HSE06 ΔSCF on r2SCAN+rVV10 geometries run on Si(100)-(2×1), with one OH and one H on each dimer, and every OH on the same side of the row, C atom (in C12H31MoN4; bonded to 3 H and N; C-N 1.46 Å; one of 2 alike) of reacted Mo(NtBu)2(NMe2)2 (turned into C12H31MoN4 (with H from the slab, on O)), coverage 0.42 per nm² (remark: not checked against measurements; the surface is metastable, as it has a lower form; other products may be lower) finished: ΔBE(C 1s) relative to C bonded to 3 H and N in vapor-phase Mo(NtBu)2(NMe2)2 = -1.22 eV
LAK with a full core hole on r2SCAN geometries run on amorphous InGaZnO4 (cooled at 3 K/ps), O atom (neighbours Zn at 1.85 Å (which has 4 O), Zn at 1.92 Å (5 O), Zn at 2.07 Å (4 O), In at 2.13 Å (5 O)), defect-free, quenched sample 6, 1 eV broadening, energy scale calibrated to ZnO's measured peak (remark: such values missed their lab check; a learned potential made the glass) finished: O K-edge XANES onset energy at σ = 0.25 Mb = 532.05 eV, O K-edge absorption centroid position in the 528–548 eV window = 538.74 eV, X-ray absorption peak energy Ep (O K edge, 1st of 3 peaks) = 533.4 eV, energy position of oxygen K-edge XANES peak 2 of 3 = 535.2 eV, O K-edge photoabsorption peak location (no. 3 of 3) = 537.5 eV
HSE06 on r2SCAN geometries run on amorphous 3:1:1 indium-gallium-zinc oxide, In atom (neighbours O at 2.07, 2.08 and 2.09 Å; H at 1.71 Å; nearest metal Zn at 3.05 Å; 1.71 Å from the defect) at an O vacancy holding one H (charge -1; as H on metal; the missing O was bonded to 3 In and 1 Ga; nearest metals Ga at 1.6 Å, In at 1.8 Å, In at 2.3 Å, In at 2.7 Å and In at 3.4 Å) (remark: such values missed their lab check, which had only other elements; a learned potential made the glass; metals trap two of the electrons, and in HSE06 such forms are almost never as stable as charge +1) finished: indium-115 quadrupolar coupling C_Q = -291 MHz, EFG tensor asymmetry = 0.19
LAK on r2SCAN geometries run on amorphous gallium zinc oxide with an atomic Ga:Zn ratio of 5:1, Ga atom (bonded to 4 O; 2.97 Å from the defect) at interstitial H (charge -1; as H on metal; nearest metals Ga at 1.5 Å, Ga at 2.4 Å, Ga at 2.6 Å, Ga at 3.0 Å and Ga at 3.1 Å) (remark: such values missed their lab check; a learned potential made the glass; usually not the lowest form at this charge) finished: ⁷¹Ga quadrupolar coupling constant C_Q = 10.9 MHz
r²SCAN run on palladium at the Σ17 (410)[001] symmetric tilt boundary in face-centered cubic copper, one solute atom per 0.79 nm² (remark: this method missed its lab check) finished: segregation energy at the preferred site with respect to the substitutional position in bulk Cu (negative = exothermic) = -0.51 eV
PBEsol on HSE06 geometries run on ZnO, vacancy–S complex (V_Zn–S_O), charge +1, spin 1/2, about C1 symmetry, nucleus: O with 1 S at 1.63 Å and 2 Zn at 2.09 to 2.14 Å, 1.63 Å from the atom with the most spin finished: ¹⁷O isotropic hyperfine coupling constant = -5.33 MHz, uniaxial hyperfine constant b of the oxygen-17 nucleus (A∥ = a + 2b) = -16.0 MHz, ¹⁷O quadrupole coupling constant = -9.55 MHz, net spin within the atom's Voronoi cell = 0.092 electrons
DD-PBE0 on HSE06 geometries run on hexagonal BN, Mg atom occupying a B lattice site (Mg_B), at the measured lattice, charge +1, spin 1, about C3v symmetry, nucleus: B with 3 N at 1.44 to 1.45 Å, 3.82 Å from the atom with the most spin, mean of 3 alike finished: ¹¹B Fermi contact term A_iso = -0.85 MHz, ¹¹B anisotropic hyperfine constant b (A∥ = a + 2b) = 0.25 MHz, ¹¹B quadrupolar coupling constant CQ = 3.73 MHz, net spin within the atom's Voronoi cell = -0.002 electrons
HSE run on HfO2 [No. 29], Sr–Sr complex (Sr_Hf–Sr_Hf), charge -1, spin 1/2, about C1 symmetry, nucleus: Sr with 8 O at 2.31 to 3.12 Å, part of the defect, 3.35 Å from the atom with the most spin (remark: the electron may be partly the host's own; the isotropic part lacks core polarization) finished: principal HFCC A(⁸⁷Sr), smallest in magnitude = 0.07 MHz, intermediate-magnitude principal value of the ⁸⁷Sr hyperfine tensor = 0.08 MHz, ⁸⁷Sr principal hyperfine coupling constant of largest magnitude = -0.09 MHz
LAK on r2SCAN geometries run on amorphous indium zinc oxide with an atomic In:Zn ratio of 5:1, Zn atom (bonded to 4 O; 2.39 Å from the defect) (the higher in coupling of 2 such) at interstitial H (charge -1; as a hydroxyl; nearest metals Zn at 2.4 Å, Zn at 2.4 Å, Zn at 2.5 Å, In at 2.5 Å and In at 3.1 Å) (remark: such values missed their lab check; a learned potential made the glass; metals trap two of the electrons, and in HSE06 such forms are almost never as stable as charge +1; includes a lasting rearrangement of the glass) finished: ⁶⁷Zn quadrupole coupling C_Q (eQV_zz/h) = 35.6 MHz
r2SCAN+rVV10 run on a free-standing (001) film of 6 cation layers cut from polar orthorhombic (Pca21) Hf0.5Zr0.5O2, polar axis c, Hf and Zr in alternate planes, 1×2 cell, with 1 × (F⁻ added on the positive face and O replaced by F on the negative face) per 53 Å² cell (remark: not checked against measurements; the k-mesh can miss a band edge) finished: electron affinity χ of the negatively poled surface = 3.74 eV, calculated energy gap (counting any surface states) = 4.00 eV
rev-vdW-DF2 run on zinc-blende ZnS(110), with one H2S for each top Zn, a third of them split into SH and H, band of the S-H stretch of weakly hydrogen-bonded SH2 bonded to Zn (the highest in wavenumber of 4 such; one mode per cell), 1.2 nm² cell finished: mean bond distance of the stretching bonds = 1.376 Å
r²SCAN run on amorphous indium gallium oxide with an atomic In:Ga ratio of 2:1, O atom (bonded to 2 In and 1 Ga; 3.17 Å from the defect) at interstitial H (charge +1; as a hydroxyl; nearest metals In at 2.6 Å, In at 2.6 Å, In at 2.8 Å, Ga at 2.8 Å and Ga at 3.0 Å) (remark: not checked against measurements; a learned potential made the glass; without the cell's charged background, about 0.2 eV higher per unit of positive charge; with the core hole its sign may differ) finished: O 1s BE shift (initial state only) vs. mean O BE of the defect-free film = 0.17 eV, ΔEB(O 1s, initial state) with respect to the same site in the defect-free cell = -0.03 eV